Computed values

| Compound | System | Theory | Remark | Solution energy with α-cristobalite consumed and monoclinic HfO$_{2}$ released [eV per Si] |
|---|---|---|---|---|
| a free-standing (-111) film of 6 cation layers cut from monoclinic (P21/c) Hf0.5Zr0.5O2 | Hf and Zr in alternate planes, with 2 H2O taken up on each face, doped with 1 Si for Hf per 44 Å² cell, dopants in the middle layers | one-shot HSE06 on r2SCAN+rVV10 orbitals and geometries | not checked against measurements | 2.241 |